PBEsol + Landauer transport predicts that manganese substituted for nickel at the (111) twin boundary in MnP-structured NiSi (with 0.88 solute atoms per square nanometre) (remark: the same calculation in r2SCAN missed its lab check on pure metals' clean boundaries; what a magnetic solute adds depends strongly on the functional; may not be converged) has a specific resistance of one spin channel alone (spin up) of 3.05 fΩ m² and a specific resistance of one spin channel alone (spin down) of 3.25 fΩ m².
r2SCAN + Landauer transport gives Mn at the (20-21)[1-210] symmetric tilt grain boundary in hcp Ru (substituting for Ru, 1.39 solute atoms per nm²) (remark: this method missed its lab check on pure metals' clean boundaries; what a magnetic solute adds depends strongly on the functional; may not be converged) a specific resistance of one spin channel alone (spin up) of 1.05 fΩ m² and a specific resistance of one spin channel alone (spin down) of 1.13 fΩ m².
PBEsol + Landauer transport gives Co substituting for Al at the Σ7 (321)[-111] symmetric tilt grain boundary in CsCl-type NiAl (1.09 solute atoms per nm²) (remark: the same calculation in r2SCAN missed its lab check on pure metals' clean boundaries; what a magnetic solute adds depends strongly on the functional; may not be converged) a specific resistance of one spin channel alone (spin up) of 1.40 fΩ m² and a specific resistance of one spin channel alone (spin down) of 1.70 fΩ m².
r2SCAN + Landauer transport predicts that Co at the Σ3 (112)[1-10] symmetric tilt grain boundary in fcc Cu (substituting for Cu, 3.19 solute atoms per nm²) (remark: this method missed its lab check on pure metals' clean boundaries; the solute hardly binds there; the solute's site lies off the boundary plane; the functionals differ widely on the added resistance; what a magnetic solute adds depends strongly on the functional; may not be converged) has a specific resistance of one spin channel alone (spin up) of 0.218 fΩ m² and a specific resistance of one spin channel alone (spin down) of 0.458 fΩ m².
r2SCAN + Landauer transport gives Mn substituted on the Si site at the CoSi2 (fluorite) Σ3 (112)[1-10] symmetric tilt boundary (with 0.96 solute atoms per square nanometre) (remark: this method missed its lab check on pure metals' clean boundaries; what a magnetic solute adds depends strongly on the functional; may not be converged) a specific resistance of one spin channel alone (spin up) of 3.43 fΩ m² and a specific resistance of one spin channel alone (spin down) of 3.78 fΩ m².